Compound	Symmetry	Case	Method	Result
nickel gallium sulfide (NiGa2S4)	#164	(0001) slab, S termination above Ga	r2SCAN+rVV10	cleavage energy E_cl 17.0 meV/Å²; direction-averaged surface stress (tensile positive) 0.0 N/m
Bi4As2S3(0001) surface	#164	S termination above Bi	r2SCAN+rVV10	cleavage energy E_cl 18.8 meV/Å²; direction-averaged surface stress (tensile positive) 0.2 N/m
MoSeS(0001) surface	#164	S termination above Mo	r2SCAN+rVV10	cleavage energy E_cl 24.2 meV/Å²; direction-averaged surface stress (tensile positive) 0.0 N/m
tantalum nickel sulfide (Ta2NiS5)	#63	(0 1 0) slab, 2 S termination above 2 S and S	r2SCAN+rVV10	cleavage energy E_cl 20.5 meV/Å²; direction-averaged surface stress (tensile positive) 0.1 N/m
SiSe2	P21/c	(100) surface, ending in 2 Se over Si	r2SCAN+rVV10	cleavage energy E_cl 17.1 meV/Å²; direction-averaged surface stress (tensile positive) 0.0 N/m
orpiment (As2S3)	-	(0 1 0) slab, S termination above S and As	r2SCAN+rVV10	cleavage energy E_cl 20.7 meV/Å²; direction-averaged surface stress (tensile positive) 0.0 N/m
PtP2O6F2	P-3	(0001) surface, ending in F over P	r2SCAN+rVV10	cleavage energy E_cl 14.7 meV/Å²; direction-averaged surface stress (tensile positive) 0.1 N/m
C10H18Cu2N4O10(0 1 0) surface	#2	half a plane of H termination above half a plane of H and O	r2SCAN+rVV10	cleavage energy E_cl 30.0 meV/Å²; lowest empty surface level below the bottom of the conduction band 0.10 eV; direction-averaged surface stress (tensile positive) 0.2 N/m
monoclinic SiAs(2 0 -1) surface	-	As termination above 2 As	r2SCAN+rVV10	cleavage energy E_cl 17.7 meV/Å²; direction-averaged surface stress (tensile positive) 0.2 N/m
tin telluride (SnTe)	#62	(1 0 0) slab, Sn termination above Te	r2SCAN+rVV10	cleavage energy E_cl 31.1 meV/Å²; direction-averaged surface stress (tensile positive) -0.1 N/m
ThTe2I2(0 0 1) surface	#12	Te termination above 2 I	r2SCAN+rVV10	cleavage energy E_cl 14.7 meV/Å²; direction-averaged surface stress (tensile positive) 0.0 N/m
As2SO6	P21212	(001) surface, ending in 2 O over As2S	r2SCAN+rVV10	cleavage energy E_cl 23.5 meV/Å²; direction-averaged surface stress (tensile positive) 0.0 N/m
indium niobium oxide (InNbO3)	#148	(0001) slab, In termination above 3 O	r2SCAN	cleavage energy E_cl 5.2 meV/Å²; direction-averaged surface stress (tensile positive) 0.0 N/m
C3H4KN7O	P21	(001) surface, ending in H over HNO	r2SCAN+rVV10	cleavage energy E_cl 54.4 meV/Å²; offset of occupied surface levels above the VB edge 0.61 eV; lowest empty surface level below the bottom of the conduction band 0.30 eV; direction-averaged surface stress (tensile positive) 0.1 N/m
Nb(S2)(P2S6)	Cmce	(001) surface, ending in S over 2 S	r2SCAN+rVV10	cleavage energy E_cl 12.1 meV/Å²; direction-averaged surface stress (tensile positive) 0.0 N/m
SrBi2O4	C2/m	(100) surface, ending in Bi over 2 O	r2SCAN+rVV10	cleavage energy E_cl 22.7 meV/Å²; direction-averaged surface stress (tensile positive) 0.1 N/m